DFT results

compound, symmetry, system, method, electron affinity (EA) [eV]
SbSeO, "C2, No. 5", "sheet, 2L", PBEsol, 3.62
Gd2O2Te, I4/mmm, "(101) surface, 11.2 Å film", HSE06, 1.19